Calculated properties

Σ5(310) GB in Mo with interstitial S at site 3 / r²SCAN / segregation energy normalized by the number of defects: -2.78 eV / specific grain-boundary energy: -0.996 J/m2 / excess free volume: 0.796 Å / specific GB resistivity γ: 1.408 fΩ m²
Ru (10-14) GB (form 2) + tight-site vacancy (2× cell) / PET-MAD (a learned potential) / segregation energy normalized by the number of defects: -1.35 eV / specific grain-boundary energy: 1.85 J/m2 / excess free volume: 0.288 Å
Si jump along O-Si⁴⁺-O around site 28 (Si-O-Si bond angles of 148° and 148°) in Si(001)/SiO2 interface model A strained by +0.7% / PET-MAD (a learned potential) / site energy difference (final site minus initial site): -0.403 eV / diffusion barrier: 0.866 eV
Si0.5Ge0.5 contacted by an amorphous Ti0.50(Si,Ge)0.50 film containing sulfur on germanium site 2 (adjacent to 3 Ti, 2 Ge and 1 Si, sample 23) / r2SCAN (VASP, relaxed) / segregation energy with respect to a bulk site: -2.34 eV / n-SBH change: 0.0285 eV / ΔV (doped − undoped): -6.12 Å³
Σ17(530) boundary in Cu with S both inserted in cavity 1 and substituted for the large-volume Cu atom / PET-MAD (a learned potential) / segregation energy normalized by the number of defects: -0.576 eV / excess free volume: 1.06 Å
O-decorated Ru (10-12) grain boundary (interstitial sites 1 and 3 occupied) / PET-MAD (a learned potential) / segregation energy normalized by the number of defects: -1.52 eV / excess free volume: 1.18 Å
B-doped a-Ti0.50Si0.50/Si contact (sample 1, dopant on Si site 1 in plane 4, with 4 Si neighbors) / r2SCAN (VASP, relaxed, k points: 4) / segregation energy with respect to a bulk site: -0.814 eV / n-SBH change: 0.587 eV / ΔV (doped − undoped): -11.7 Å³
B(OH) insertion step at the H3Si–SiH3 bond / r2SCAN (Psi4) / Δ_rE: -191.38 kJ/mol / singlet–triplet separation of the inserting reagent: 242.30 kJ/mol
Σ7 twist (0001) grain boundary in Ru with S for its roomy atom and S for its tight atom / r2SCAN (our DFT code, on a learned potential's structure) / specific GB resistivity γ: 0.6693 fΩ m²
B substituting for Si in the amorphous Ti0.50(Si,Ge)0.50 contact film on Si0.5Ge0.5 (site 4 with 3 Ti, 1 Ge and 2 Si neighbors, wide sample 9) / HSE06 + SOC / segregation energy with respect to a bulk site: -0.441 eV / n-SBH change: 0.0476 eV
Sb-doped a-Ti0.50(Si,Ge)0.50/Si0.5Ge0.5 contact (sample 15, dopant on Ge site 4 in plane 3, with 2 Ge and 2 Si neighbors) / r2SCAN (VASP, relaxed, spin orbit: False) / segregation energy with respect to a bulk site: -0.749 eV / n-SBH change: -0.830 eV / ΔV (doped − undoped): 7.09 Å³
O adsorbed on monolayer Zr on Sc(0001) / PET-MAD (a learned potential) / O chemisorption energy at 1/4 ML: -7.19 eV / O adsorption energy (θ = 1/4 → 1/2 ML): -6.88 eV / adsorption energy of oxygen on increasing the coverage from 1/2 to 1 ML: -6.73 eV / O–surface stretching frequency at 1/4 ML: 437 cm⁻¹
Sb-doped a-Ni0.50Si0.50/Si contact (sample 3, dopant on Si site 1 in plane 3, with 4 Si neighbors) / a tunnelling model on HSE06 + SOC / log base 10 of the area-specific contact resistance in Ω cm²: -9.34
a Σ3(111) grain boundary in Cu with C in hole 1 / r2SCAN (our DFT code, relaxing) / segregation energy normalized by the number of defects: 0.74 eV / specific grain-boundary energy: 2.16 J/m2 / excess free volume: 0.930 Å / specific GB resistivity γ: 0.8524 fΩ m²
O/Rh(111) (ε = +0.6%) / PET-MAD (a learned potential) / O chemisorption energy at 1/4 ML: -2.99 eV / O adsorption energy (θ = 1/4 → 1/2 ML): -2.45 eV / adsorption energy of oxygen on increasing the coverage from 1/2 to 1 ML: -1.40 eV / O–surface stretching frequency at 1/4 ML: 509 cm⁻¹